Computed values

Al3Li in No. 221, vacancy-O pair (Va_Al–O_i) by LAK + defect scattering theory (remark: not checked against measurements) -> Δρ_0/c in the dilute limit 13.0 μΩ cm per at.%
Al3V in No. 139, vacancy-C pair (Va_Al–C_i), vacant Al 2b site, D0_22 (TiAl3-type) lattice by LAK + defect scattering theory (remark: not checked against measurements; only the initial slope, as a whole at.% may add far less; may not be converged with the k-points) -> Δρ_0,avg/c in the dilute limit 97.6 μΩ cm per at.%
Al8Mo3 in No. 12, vacancy-N pair (Va_Al–N_i), Al vacancy on Wyckoff 4i, NN Al at 2.68 Å, β = 101° by r²SCAN + defect scattering theory (remark: not checked against measurements; only the initial slope, as a whole at.% may add far less) -> Δρ_0,avg/c in the dilute limit 1840 μΩ cm per at.%, dρ_0,a/dc (c → 0) 1330 μΩ cm per at.%, b-axis residual resistivity per atomic percent in the dilute limit 2770 μΩ cm per at.%, residual resistivity increase per at.% of defects along [001], dilute limit 1490 μΩ cm per at.%
NbSi2 in No. 180, vacancy-H pair (Va_Nb–H_i) by PBEsol + defect scattering theory (remark: not checked against measurements) -> Δρ_0,avg/c in the dilute limit 69.6 μΩ cm per at.%
PtSi in Pnma, interstitial O by RPBE + defect scattering theory (remark: not checked against measurements; the crystal distorts easily, so it may depend on the cell; may depend on the cell's size; another form has nearly the same energy) -> Δρ_0,avg/c in the dilute limit 40.6 μΩ cm per at.%
Al2La in Fd-3m, interstitial C next to a vacancy of La by LAK + defect scattering theory (remark: not checked against measurements; a host atom left its site as it relaxed) -> Δρ_0/c in the dilute limit 69.5 μΩ cm per at.%
Pt2Si in No. 139, vacancy-O pair (Va_Si–O_i), in a hole beside the vacant site by r²SCAN + defect scattering theory (remark: not checked against measurements) -> Δρ_0,avg/c in the dilute limit 24.3 μΩ cm per at.%, dρ_0,a/dc (c → 0) 30.7 μΩ cm per at.%, residual resistivity increase per at.% of defects along [001], dilute limit 11.4 μΩ cm per at.%